First-principles data

hydrogen interstitial (H_i) in a-In-W-Zn-O with In:W:Zn = 3:1:2, charge state -1, OH group bound to W (2.04 Å) and In (2.34 Å) through O, H···O distance to the next O 1.73 Å / DFT-r2SCAN (remark: a learned potential made the glass; this method's wavenumbers just missed their lab check) / harmonic O–H bond-stretching wavenumber 3212 1/cm / d(O–H) 0.990 angstrom / Bader charge of the hydrogen atom 0.62 e
interstitial H in amorphous In-Ti oxide (In:Ti = 5:1), charge +1, as a hydroxyl whose O is bonded to Ti at 2.00 Å, Ti at 2.13 Å, In at 2.42 Å, with the next O 1.46 Å from H / DFT-r2SCAN (remark: a learned potential made the glass; this method's wavenumbers just missed their lab check) / harmonic O–H bond-stretching wavenumber 2468 1/cm / d(O–H) 1.026 angstrom / Bader charge of the hydrogen atom 0.61 e
hydrogen interstitial (H_i) in a-In-Sn-Zn-O with In:Sn:Zn = 3:1:2, charge state q = -1, hydroxyl with r(O–In) = 2.17, 2.22 Å and r(H···O) = 1.53 Å to the next O / DFT-r2SCAN (remark: a learned potential made the glass; this method's wavenumbers just missed their lab check) / harmonic O–H bond-stretching wavenumber 2799 1/cm
interstitial H in amorphous In-Sn-Zn oxide (In:Sn:Zn = 1:1:1), charge +1, as a hydroxyl whose O is bonded to Zn at 2.09 Å, Sn at 2.17 Å, In at 2.24 Å, with the next O 2.51 Å from H / DFT-r2SCAN (remark: a learned potential made the glass; this method's wavenumbers just missed their lab check) / harmonic O–H bond-stretching wavenumber 3710 1/cm / d(O–H) 0.968 angstrom / Bader charge of the hydrogen atom 0.58 e
H interstitial in amorphous Sn-Zn-O (Sn:Zn = 1:1), charge state -1, OH group bound to Zn (1.90 Å) and Sn (2.10 Å) through O, H···O distance to the next O 2.0 Å / DFT-r2SCAN (remark: a learned potential made the glass; this method's wavenumbers just missed their lab check) / harmonic O–H bond-stretching wavenumber 3615 1/cm / d(O–H) 0.971 angstrom / Bader charge of the hydrogen atom 0.61 e
interstitial H in amorphous In-Mg-Zn oxide (In:Mg:Zn = 3:1:2), charge -1, as a hydroxyl whose O is bonded to Mg at 2.04 Å, Mg at 2.14 Å, In at 2.14 Å, with the next O 1.67 Å from H / DFT-r2SCAN (remark: a learned potential made the glass; this method's wavenumbers just missed their lab check) / harmonic O–H bond-stretching wavenumber 3083 1/cm / d(O–H) 0.995 angstrom / Bader charge of the hydrogen atom 0.60 e
H interstitial in amorphous In-Sn-O (In:Sn = 5:1), charge -1 (hydroxyl), O–Sn bond length 2.16 Å, O–In 2.32 and 2.51 Å, H to next O 2.22 Å / DFT-r2SCAN (remark: a learned potential made the glass; this method's wavenumbers just missed their lab check) / harmonic O–H bond-stretching wavenumber 3715 1/cm / d(O–H) 0.967 angstrom / Bader charge of the hydrogen atom 0.55 e
H interstitial in amorphous In-Si-O (In:Si = 14:1), +1 charge state, OH with O bonded to In×3 (2.17/2.20/2.49 Å), d(H···O) = 1.7 Å to the next O / DFT-r2SCAN (remark: a learned potential made the glass; this method's wavenumbers just missed their lab check) / harmonic O–H bond-stretching wavenumber 3134 1/cm / d(O–H) 0.996 angstrom / Bader charge of the hydrogen atom 0.62 e
hydrogen interstitial (H_i) in a-In-Sn-Zn-O with In:Sn:Zn = 4:1:1, -1 charge state, OH with O bonded to In×3 (2.19/2.28/2.49 Å), d(H···O) = 2.08 Å to the next O / DFT-r2SCAN (remark: a learned potential made the glass; this method's wavenumbers just missed their lab check) / harmonic O–H bond-stretching wavenumber 3499 1/cm / d(O–H) 0.978 angstrom / Bader charge of the hydrogen atom 0.60 e